r2SCAN meta-GGA gives monoclinic MgMn3SeSTe2 (Pm) (on the lattice of MgCd3SeSTe2) a lowest zone-centre optic mode frequency (negative when imaginary) of 45.72 cm^-1.
DFT-LDA gives trigonal ZrSi2O6 (P-31m) (remark: without LO-TO splitting) an ω_max(Γ) of 826 cm^-1.
r2SCAN meta-GGA predicts that rhombohedral KClF6 (R-3) has a low-frequency dielectric constant of 11.
MACE-MPA-0 (machine-learned potential) gives FeAuF6 (R-3) (+1.6% biaxial strain in the (10-10) plane) (remark: without LO-TO splitting) an ω_max(Γ) of 614 cm^-1.
r²SCAN+D3(BJ) gives trigonal SnPt2S4Se2 (P3m1) (remark: without LO-TO splitting) an ω_max(Γ) of 345 cm^-1.
HSE06 hybrid DFT predicts that orthorhombic Rb2CuAuC4 (Pmmm) (at 0.5 GPa) (remark: without LO-TO splitting) has an ω_max(Γ) of 2088 cm^-1.
HSEsol+SOC predicts that monoclinic Al4BAs3Sb2 (Cm) (on the lattice of Ga4BAs3Sb2) has a calculated energy gap of 1.1 eV.
GGA-PBEsol predicts that rhombohedral NaTaN2 (R-3m) has a VRH shear modulus G of 101.4 GPa, a Hill-averaged Young's modulus of 246.1 GPa, an elastic stiffness coefficient c11 of 429.3 GPa, an elastic stiffness coefficient c12 of 83.37 GPa and an elastic stiffness coefficient c13 of 39.44 GPa.
HSEsol predicts that tetragonal TaCu5Al4 (P4/mmm) has a V/N of 13 Å3/atom.
r2SCAN meta-GGA gives orthorhombic Nb4Ni (Fmmm) (at 12 GPa) a calculated energy gap of 0.0 eV.
r2SCAN meta-GGA gives hexagonal Pd3Zn (P-6m2) a density of 10.94 g/cm³, a ⟨d_NN⟩ of 2.630 angstrom, a lattice parameter a of 2.795 angstrom, a length of lattice vector c of 8.626 angstrom and an avg. NN distance at the Pd site (12 neighbors) of 2.765 angstrom.
GGA-PBEsol gives cubic ScPdNi4 (F-43m) (-1.5% uniaxial strain along [110]) an average DOS within approximately ±0.2 eV of the Fermi level of 1.139 states/eV per atom, an energy difference ΔE with respect to the unstrained lattice of 2.126 meV per atom and an applied uniaxial stress (σ > 0 for tension) of -3.740 GPa.
r2SCAN meta-GGA gives Na2SnBr4 (Cmmm) a V/N of 31 Å3/atom.
GGA-PBEsol predicts that tetragonal ordered Mg0.5Zn0.5Te (P-4m2) (-0.75% biaxial strain in the (001) plane) (remark: without LO-TO splitting) has an ω_max(Γ) of 302 cm^-1.
r2SCAN meta-GGA gives tetragonal LaPtAs (I4_1md) (+3% biaxial strain in the (110) plane, other dimensions held) a ⟨d_NN⟩ of 2.770 angstrom, a distance from lanthanum to the closest atom in its first coordination shell of 3.256 angstrom and a maximum first-shell La–neighbour separation r_max of 3.406 angstrom.
DD-RSH-CAM gives GaAl5N6 (P3m1) (-1% uniaxial strain along [0001]) a calculated smallest direct gap of 5.391 eV.
HSE06 hybrid DFT gives SrRhGa (P4/nmm) (remark: without LO-TO splitting) an ω_max(Γ) of 234 cm^-1.
r2SCAN meta-GGA predicts that orthorhombic La2Ni2Sn (Immm) has an average DOS within approximately ±0.2 eV of the Fermi level of 0.525 states/eV per atom, a polarization-averaged intraband plasma energy of 2.821 eV and a mean ρ_0 × λ over crystal directions of 25.86 10⁻¹⁶ Ω m².
GGA-PBEsol predicts that tetragonal Au2AgAl (P4/mmm) (on the lattice of Au2AgZn) has an average DOS within approximately ±0.2 eV of the Fermi level of 0.247 states/eV per atom, an average Fermi velocity of 10.52 10⁵ m/s, a polarization-averaged intraband plasma energy of 7.860 eV, an unscreened plasma energy in the basal plane of 7.904 eV, a c-axis unscreened plasma energy of 7.770 eV and a mean ρ_0 × λ over crystal directions of 10.04 10⁻¹⁶ Ω m².
RPA@r²SCAN predicts that trigonal InSnSb (P3m1) (remark: doubtful: it includes the strain energy of another functional's geometry) has a ΔH_f of 0.0 eV/atom.
DFT-LDA predicts that orthorhombic Mg2PbSnS4 (Pmm2) has a V/N of 21 Å3/atom.
GGA-PBEsol gives cubic Ti3Ga (Pm-3n) (remark: without LO-TO splitting) an ω_max(Γ) of 330 cm^-1.
GGA-PBEsol predicts that tetragonal ordered In0.5Ga0.5N (P-4m2) (+1% biaxial strain in the (100) plane) has a V/N of 14 Å3/atom.
GGA-PBEsol gives tetragonal K2MoOF5 (I4mm) (remark: doubtful) an electron effective mass of 6.08 m0.